formula & symmetry & case & theory & remark & result \\
\hline
Al(hfac) adsorbed on Al-terminated θ-CuAl2(001) & - & hfac: hexafluoroacetylacetonate & rev-vdW-DF2 & - & net Bader charge of the adsorbate -1.69 e; adsorbate-induced work function change, one adsorbate per 1.83 nm² 0.24 eV; highest harmonic wavenumber of the adsorbate 3106 1/cm \\
reactant complex of the gas-phase oxidative addition MoCp2 + SiH2Cl2 → MoH(SiHCl2)Cp2 & - & triplet spin state & ωB97X-D3(BJ) & - & d(Si–H) for the bond broken by the reaction 1.47 Å; Si-H MBO (bond broken on reaction) 0.94; separation of the molybdenum and silicon atoms between which the reaction forms a bond 4.39 Å; Mo-Si Mayer bond order (bond formed by the reaction) 0.00; separation of the molybdenum and hydrogen atoms between which the reaction forms a bond 3.38 Å; Mo-H Mayer bond order (bond formed by the reaction) 0.00 \\
the gas-phase oxidative addition RhCl(PF3) + N2H4 → Rh(NH2)2Cl(PF3) & - & - & ωB97X-D3(BJ) & the path may end in a higher isomer of the product & internuclear distance R(N–N) of the broken bond in the product structure 3.60 Å; Mayer bond index of the former N–N bond in the product 0.20; newly formed Rh–N bond distance in the product 1.86 Å; Mayer bond index for the Rh-N bond formed in the product 1.18; Hirshfeld charge at the Rh center of the product 0.36 e \\
CoSi$_2$ & #225 & Ni$_\text{i}$ & PBEsol + defect scattering theory & not checked against measurements & residual resistivity per atomic percent in the dilute limit 6.16 μΩ cm per at.% \\
non-crystalline In$_2$O$_3$ & - & 14 O atoms (those within 4 Å of the defect) at an O vacancy holding one H (charge +1; as H on metal; the missing O was bonded to 4 In; nearest metals In at 1.8 Å, In at 2.6 Å, In at 2.6 Å, In at 3.6 Å and In at 3.6 Å) & r2SCAN meta-GGA & not checked against measurements; a learned potential made the glass; includes a lasting rearrangement of the glass; without the cell's charged background, about 0.2 eV higher per unit of positive charge & initial-state contribution to the mean oxygen 1s binding-energy shift from the same atoms in the absence of the defect -0.09 eV \\
Pt$_2$Al$_3$ & #164 & N substituting for Pt in an off-center position & r2SCAN + defect scattering theory & not checked against measurements & isotropic average of the dilute-limit defect resistivity per at.% 34.3 μΩ cm per at.%; Δρ$_0$,a/c in the dilute limit 25.8 μΩ cm per at.%; c-axis residual resistivity per atomic percent in the dilute limit 51.2 μΩ cm per at.% \\
pristine TiN (100) facet & - & N atom (bonded to H and 2 C, and to Ti of the surface) of intact adsorbed HNMe2, adsorption density 0.86 nm⁻² & RPBE ΔSCF on r2SCAN+rVV10 geometries & its lab check passed, but had no case like this; the hole is probably overscreened in this small cell & N 1s BE (vs. E$_F$, one-point calibration to experiment) 401.03 eV; N 1s chemical shift referenced to the substrate's own N 1s line 3.81 eV \\
Ta(NH$_3$)Cl(ads) on nitrogen-terminated ε-TaN(10-11) & - & - & r2SCAN+rVV10//rev-vdW-DF2 & the same calculation in rev-vdW-DF2 missed its lab check; some starts fell apart, so it may be short-lived & formation energy (reference phases: Ta(s), HCl(g), NH$_3$(g), H$_2$(g)) -2.90 eV \\
polar orthorhombic (Pca21) HfO2 with Gd on 6.25% of the cation sites and compensating vacancies on 1.56% of the O sites & - & stress-free, one quasi-random Hf30Gd2O63 cell, single domain, axis 1 the long one and 3 along the polarization as counted from fluorite & r2SCAN+rVV10 & not checked against measurements & piezoelectric stress coefficient e$_{33}$ -1.42 C/m2; piezoelectric stress coefficient e$_{31}$ -1.42 C/m2; piezoelectric stress coefficient e$_{32}$ -1.45 C/m2; piezoelectric stress coefficient e$_{15}$ -0.21 C/m2; piezoelectric stress coefficient e$_{24}$ 0.60 C/m2 \\
methylated amorphous SiO2 (a model of SiOCH), with 2.8 Si-CH3 and 1.4 OH per nm² & - & reaction Ru(tmm)(CO)3 → Ru(tmm)(CO)2* + CO (Ru(tmm)(CO)3 = tricarbonyl(trimethylenemethane)ruthenium) at a full inhibitor layer of methanesulfonic acid (bound by MeSO3H + OH* → CH3SO3* + H2O; 0.7 per nm²), 1.45 nm² cell & r2SCAN+rVV10 & one patch of a glass that a learned potential made; the slab may have a lower form & QTAIM charge of the reacting O atom at the transition state -1.67 e; QTAIM charge of the reacting Ru atom at the transition state 0.86 e; QTAIM charge of the reacting C atom at the transition state 1.15 e \\
SiCl4 adsorbed on bare α-MoO3(010) & - & coverage 0.77 per nm², intact & ωB97M-V//r2SCAN+rVV10 & not checked against measurements & adsorption energy, negative when adsorption is favourable -0.36 eV \\
gas-phase dissociative electron attachment e⁻ + iPrNH2 → iPr⁻ + NH2 & - & parent molecule: isopropylamine & ωB97M-V//ωB97X-D3(BJ) & not checked against measurements & thermodynamic threshold energy at 0 K 3.89 eV \\